Calculated properties

formula	symmetry	case	method	result
CsCr₅S₈	C2/m	-	DFT (r2SCAN)	rms displacement along one axis at 0 K (Cs) 0.046 Å; rms displacement along one axis at 0 K (Cr) 0.042 Å; rms displacement along one axis at 0 K (S) 0.048 Å
CaTe₂O₅	Pbcn	-	DFT (r2SCAN)	vibrational free energy (50 K) 59 meV/atom; vibrational free energy (100 K) 56 meV/atom; vibrational free energy (200 K) 43 meV/atom; vibrational free energy (298 K) 21 meV/atom; vibrational free energy (600 K) -83 meV/atom; vibrational free energy (1000 K) -277 meV/atom
AgCd2GaS4	Pmn21	at 300 K	DFT (r2SCAN)	lattice thermal conductivity (a) 1.9 W/(m K); lattice thermal conductivity (b) 1.7 W/(m K); lattice thermal conductivity (c) 1.9 W/(m K)
TlC₃H₂S	P1̄	mobile electrons	r2SCAN+SOC	Seebeck coefficient at 600 K (doping 1e+18 per cm³) -616 μV/K; Seebeck coefficient at 600 K (doping 1e+19 per cm³) -420 μV/K; Seebeck coefficient at 600 K (doping 1e+20 per cm³) -241 μV/K; Seebeck coefficient at 600 K (doping 1e+21 per cm³) -97 μV/K
CsNdHgSe₃	Cmcm	-	r2SCAN and r2SCAN+rVV10	highest polar longitudinal frequency 196 cm-1
LaMg3P3	P63/mmc	-	DFT (r2SCAN)	volume 23.6 Å³/atom
PbGe(PO₄)₂	C2/c	-	DFT (r2SCAN)	isochoric specific heat at 298 K 0.416 J/(g K)
In₂AlN₃	Cmc2₁	-	r2SCAN+SOC	undoped Seebeck coefficient (900 K) -616 μV/K
manganese thiogallate	I4̄	-	r2SCAN and HSE06	strongest infrared line 323 cm-1; strongest infrared line's intensity 1167 km/mol; total infrared intensity 2153 km/mol; highest polar longitudinal frequency 388 cm-1
Mn₂PS₆	P3̄1m	at 600 kelvin	r2SCAN+rVV10	lattice thermal conductivity (a) 22 W/(m K); lattice thermal conductivity (b) 22 W/(m K); lattice thermal conductivity (c) 1.3 W/(m K)
K2Ag2GeS4	Fddd	at 300 K	DFT (r2SCAN)	lattice thermal conductivity (a) 0.85 W/(m K); lattice thermal conductivity (b) 0.40 W/(m K); lattice thermal conductivity (c) 0.60 W/(m K)
lithium triniobate	C2/c	at 300 kelvin	DFT (r2SCAN)	frequency below which heat is carried in 100 nm grains (50%) 68 cm-1; frequency below which heat is carried in 100 nm grains (90%) 271 cm-1